Calculated properties

formula; space group; system; method; remark; result
tetragonal PbSn₂SSe₂(110) slab; I4/mmm; 14.8 Å thick; vdW-DF3-opt1; doubtful: it includes the strain energy of another functional's geometry; surface energy 0.39 J/m²
Ir5Rh4; I4/mmm; (100) surface, 4.0 Å film; HLE17; -; work function 4.81 eV
In2Ga3N3As2; Cm; (010) surface, 7.2 Å film; LDA; doubtful: it includes the strain energy of another functional's geometry; surface energy 0.93 J/m²
TiIrO₄; -; (110) film, ~9 Å thick ({100} of the parent tetragonal lattice), outermost O replaced by Se; TM; -; density of states within about 0.2 eV of the Fermi level 0.472 states/eV per atom
triclinic CsGaCl₃(010) slab; P-1; 6.6 Å thick; PBEsol; -; ionization energy 5.86 eV
trigonal Ag₄Cu₅; P3m1; -; N12-SX; -; density of states within about 0.4 eV of the Fermi level 0.230 states/eV per atom
InAlSbAs; P3m1; (11-20) surface, 17.3 Å film; LDA; doubtful: it includes the strain energy of another functional's geometry; surface energy 0.60 J/m²
orthorhombic Ag₇In₂Ga₂Sn; Cmmm; Pt_{Ag} (next to 8 Ag and 4 Sn), 1 out of 14; r2SCAN; -; density of states within about 0.4 eV of the Fermi level 0.293 states/eV per atom
orthorhombic TaW₃Mo₄(010) slab; Immm; 11.2 Å thick; HSE06; doubtful: it includes the strain energy of another functional's geometry; surface energy 3.43 J/m²
monoclinic Ba₂CaTaO₆(010) slab; C2/m; 5.9 Å thick; HISS; -; theoretical band gap 0.00 eV
CoNiCu3Al5; P4mm; (110) surface, 6.2 Å film; HSEsol; doubtful; "density of states within about 0.2 eV of the Fermi level 0.202 states/eV per atom; spin polarisation near the Fermi level -14.37 %"
hexagonal diamond Si; -; Nb_{Si}, 1 out of 36; PBEsol+SOC; -; "net spin moment of the cell 0.993 μB; largest spin moment on one atom 0.569 μB; largest orbital moment on one atom, in size 0.015 μB"
InAl2Sb3; Pm; neutral In vacancy (site 2 of 2), 24-atom cell, from the pure elements; r2SCAN; doubtful; formation energy 2.78 eV
hexagonal SrPd₂In(10-10) slab; P6₃/mmc; 4.0 Å thick; HSE06; doubtful: it includes the strain energy of another functional's geometry; surface energy 1.05 J/m²
tetragonal Co₄Pt₅Cu(101) slab; P4/mmm; 10.6 Å thick; r2SCAN; -; magnetic moment 1.02 μB per atom
monoclinic AuInSn; Cm; -; PBEsol; -; "lattice constant a 8.044 Å; lattice constant b 4.642 Å; lattice constant c 15.67 Å"